DFT results

| Crystal | Space group | System | Functional | Remark | Result |
|---|---|---|---|---|---|
| Si(CH3)2 on the (111) surface of copper | - | - | r2SCAN+rVV10//rev-vdW-DF2 | the same calculation in rev-vdW-DF2 missed its lab check | E_f [CH4(g)/SiH4(g)/H2(g) reference] 0.08 eV |
| amorphous Ga-Zn mixed oxide with a molar Ga-to-Zn ratio of 5:1 | - | O atom (bonded to 2 Ga and 1 Zn; 3.04 Å from the defect) at an O vacancy holding two H (charge +2; as one H on metal and a hydroxyl; the missing O was bonded to 3 Ga; nearest metals Ga at 1.8 Å, Ga at 1.9 Å, Ga at 2.2 Å, Ga at 3.4 Å and Ga at 3.7 Å) | HSE06 on r2SCAN geometries | such values missed their lab check; a learned potential made the glass | nuclear quadrupole coupling constant C_Q of ¹⁷O 4.70 MHz |
| non-polar orthorhombic (Pbcn) Hf0.5Zr0.5O2 with In on 12.5% of the cation sites and Nb on 12.5% of the cation sites | - | stress-free, one quasi-random Hf12Zr12In4Nb4O64 cell | r2SCAN+rVV10 | - | ECN(In) 5.8; average bond distance of In to its bonded neighbors 2.150 Å; ECN(Hf) 5.7; average bond distance of Hf to its bonded neighbors 2.079 Å; ECN(Zr) 5.7; average bond distance of Zr to its bonded neighbors 2.092 Å |
| aqueous cleavage of the Hf-O bond of Hf(OH)3-OTi(OH)3 (a cluster model of doped or mixed HfO2) by HCl | - | microsolvated by 3 additional H2O, c(preassociated etchant) = 1 mol/L, entering ligand first adds to the metal center | PBE0-D3(BJ)/SMD//B3LYP-D4 | this method missed its lab check; the change with temperature is unreliable; the metal has fewer neighbors than in many solids, so may react far more easily than its film; the metal may hold too few waters; ωB97M-V's barriers on metals are below measured ones; forms with a further bridge, which can be much lower, were left out | common logarithm of the transition-state theory (TST) rate per bond per second with 1 molar pre-associated etchant at 80 °C 1.9 |
| bare monoclinic WO3(001) substrate | - | ordered monolayer of the alcohol C4H10O (R-OH → RO* + H*, R = butyl, H* on a surface anion) | r2SCAN+rVV10 on rev-vdW-DF2 geometries | this kind of calculation missed its lab check; at one density or more, protons moved, so the layer isn't quite the equation's product | most favorable packing density by energy per molecule (1.84 or 3.69) 3.69 molecules/nm² |
| the (201)[010] symmetric tilt grain boundary in C11b WSi2 | - | - | DFT (r2SCAN) | not checked against measurements; a lower structure may exist | W_sep 3.55 J/m^2 |
| Ru(0001)/Ti(0001) coincidence interface with a solute H atom | - | 1 solute per 1.01 nm², 16:13 surface unit cell match, twist angle 13.9°, Ti strain 2.2% and 2.2% | DFT (r2SCAN) | not checked against measurements; an idealized interface, with no sites tried inside the Ti | lowest segregation energy, referenced to an interstitial site in bulk Ru (negative values favour segregation) -1.08 eV |
| diamond cubic Si | Fd-3m | C on Si's site next to Pt on Si's site, charge -1, spin 1/2, about Cs symmetry, nucleus: Si with 4 Si at 2.35 to 2.39 Å, 5.44 Å from the atom with the most spin | hybrid DFT (HSE06) | - | ∫(ρ↑ − ρ↓) dV over the atom's Voronoi cell 0.018 electrons; atomic s spin population ρs (PAW sphere) 0.004 electrons; PAW-sphere p spin population of the atom 0.007 electrons |
| addition reaction RuOF4 + CH3OH → Ru(CH3O)(OH)F4 in the gas phase | - | - | ωB97X-D3(BJ) | spin-contaminated | d(H–O) of the broken bond in the product 4.36 Å; Mayer bond order of the broken H-O bond in the product 0.00; length of the newly formed Ru–O bond in the product 2.09 Å; MBO(Ru–O) for the new bond in the product 0.46; length of the newly formed H–O bond in the product 0.97 Å; MBO(H–O) for the new bond in the product 0.92 |
| MoAl5 | R-3c, #167 | randomly distributed Mo vacancies, 6.2 defects per 100 lattice sites, i.e. 38% of the Mo sublattice | DFT-PBEsol | - | d_min(Mo–Mo) 4.83 Å; minimum Mo–Al nearest-neighbor distance 2.68 Å; d_min(Al–Al) 2.66 Å |
| peroxide state of self-trapped holes (charge +2) in amorphous Ga-Zn oxide with cation ratio Ga:Zn = 2:1 | - | in a few-Å radius around an O site at the VB edge, original nearest neighbors Zn 1.81 Å, Zn 1.84 Å, Zn 1.91 Å | HISS | a learned potential made the glass; not checked against measurements, and a related check on crystals missed; one site in one model | Ec − ε(2+/0) 2.66 eV; ε(2+/0) − Ev 1.04 eV |
| OH on θ-TaN(0001) carrying a complete NH overlayer in the lattice sites of the next N layer | - | molecular adsorption, coverage 1.12 nm⁻² | r2SCAN+rVV10 | an idealized termination; at best metastable, as a reacted form is lower in r2SCAN+rVV10; a bond of the surface opens | shortest adsorbate–surface O–Ta distance 1.96 Å; largest-magnitude change in O-H bond length on adsorption (signed) -0.011 Å |
| Al3Ru2 | I4/mmm, #139 | Ru self-interstitial (Ru_i) | PBEsol + transition-state theory with r2SCAN vibrations | the same calculation in r2SCAN missed its lab check on diffusion in compounds; a lower path may exist; uses lower magnetic states in which it wasn't relaxed | base-10 logarithm of the point-defect diffusivity (cm²/s) at 300 °C for migration within the basal plane -5.5 |
| bare, unpassivated (100) TiN | - | C atom (bonded to 3 H and In; one of 3 alike) of intact adsorbed InMe3, adsorbate coverage of 0.86 per nm² | PBEsol ΔSCF on r2SCAN+rVV10 geometries | not checked against measurements; the hole is probably overscreened in this small cell | C 1s XPS chemical shift vs. gas-phase In(CH3)3 (C bonded to 3 H and In) after adding the surface's pre-adsorption work function -2.08 eV |
| fluorine-functionalized amorphous SiO2 at a coverage of 4.1 F/nm² | - | reaction F* + aniline → NHPh* + HF, cell footprint 1.45 nm² | ωB97M-V//r2SCAN+rVV10 | not checked against measurements; one patch of a glass that a learned potential made; the slab has a lower form | reaction energy from the separated reactants to the adsorbed products 0.36 eV; energy of the separated products relative to the separated reactants 0.67 eV; E(separated products) − E(separated reactants), with the surface annealed 0.50 eV; by-product desorption energy 0.32 eV |
| SiO2 on the polar faces of 4H-SiC | - | interstitial H (charge +1; 3.8 Å into the amorphous SiO2 from the interface at the Si face (0001) of 4H-SiC; nearest its centre are H at 0.0 Å, O at 1.0 Å and H at 2.0 Å) in a stack | PBEsol on HSE06 geometries | atoms' shifts narrowly missed their lab check; one small model of the interface; a bond of the stack has broken | defect-induced O 1s core-level binding energy shift (initial-state approximation, single atom at 3.5 Å from the defect centre, lower-valued of 2 groups there) 0.59 eV; defect-induced O 1s core-level binding energy shift (initial-state approximation, single atom at 3.5 Å from the defect centre, higher-valued of 2 groups there) 0.78 eV |
| unsupported (-111) nanosheet comprising 2 cationic layers of m-Hf0.5Zr0.5O2 (P21/c) | - | alternating planes of hafnium and zirconium, uptake of 4 H2O per 44 Å² cell on each face | HSE06 on r2SCAN+rVV10 geometries | not checked against measurements; some molecules are loosely bound and turn easily; sensitive to the arrangement of H; the k-mesh can miss a band edge | energy from the valence band maximum to the vacuum level (average of both surfaces) 6.27 eV; mean electron affinity of the two faces 0.72 eV; calculated electronic band gap (counting any surface states) 5.5 eV |
| V_O near the a-HfO2/a-In3GaZn2O8 interface | - | in the amorphous HfO2, 2.0 Å away from interface 1 | HISS | one site in one model; shallow levels aren't counted; a lower structure may be missing | Fermi-level-independent charge state in the band gap of amorphous In3GaZn2O8 2 e |
| a-In–Ga–Zn–O with cation ratio In:Ga:Zn = 1:3:2 | - | O atom (bonded to 1 In, 1 Ga and 2 Zn; 3.30 Å from the defect) at interstitial H (charge -1; as a hydroxyl; nearest metals Ga at 2.4 Å, Ga at 2.5 Å, Zn at 2.6 Å, Zn at 2.7 Å and In at 2.8 Å) | LAK on r2SCAN geometries | such values missed their lab check; a learned potential made the glass; metals trap two of the electrons, and in HSE06 such forms are almost never as stable as charge +1 | nuclear quadrupole coupling constant C_Q of ¹⁷O -2.02 MHz |
| bare Ru(0001) | - | reaction Ru(dmpd)2 → C14H21Ru* + H* (by C-H scission; Ru(dmpd)2 = bis(2,4-dimethylpentadienyl)ruthenium) at a full inhibitor layer of aniline (bound by aniline → C6H6N* + ½ H2; 1.9 per nm²), less one molecule per cell,, 1.57 nm² cell, gas at 10 Pa | transition-state theory on optB88-vdW//r2SCAN+rVV10 | not checked against measurements; with estimated vibrations | Arrhenius activation energy at 250 °C, relative to the adsorbed state 0.08 eV; log10 of the first-order rate constant for reaction of the adsorbed species, in s⁻¹, at 250 °C 12.3; log10 of the reverse rate constant in s⁻¹ at 250 °C 5.9; log10 of the reaction probability at 250 °C 0.0 |
| an isolated pair of neutral Li and Os atoms | - | lowest electronic state found, spin-unrestricted | scalar-relativistic r2SCAN | - | net number of unpaired spins at a separation of 0.125 Å 1; net number of unpaired spins at a separation of 0.15 Å 1; net number of unpaired spins at a separation of 0.2 Å 1; net number of unpaired spins at a separation of 0.25 Å 1; net number of unpaired spins at a separation of 0.3 Å 1; net number of unpaired spins at a separation of 0.35 Å 1 |
| polar orthorhombic (Pca21) ZrO2 with La on 6.25% of the cation sites and compensating vacancies on 1.56% of the O sites | - | (001) film at -3% biaxial strain, one quasi-random Zr30La2O63 cell | DFT (r2SCAN) | not checked against measurements | cell length a 5.157 Å; lattice constant b 4.946 Å; lattice parameter c 5.255 Å |
| MoSi2 | I4/mmm | interstitial Ti | DFT (r2SCAN) | - | local magnetic moment on Ti 0.0 Bohr magnetons; V_rel 24.4 Å³; minimum Ti-Si distance 2.33 Å; minimum Ti-Mo distance 2.44 Å |
| solid Nb(acac)(OMe)2Cl2 | - | molecular solid, P21/c, 4 f.u. per primitive cell | r2SCAN+rVV10//rev-vdW-DF2 | the same calculation in rev-vdW-DF2 missed its lab check on differences between like compounds | energy of sublimation in the static-lattice approximation 119.7 kJ mol⁻¹; subl. enthalpy (298 K, ΔE_static − 2RT approximation) 114.8 kJ mol⁻¹ |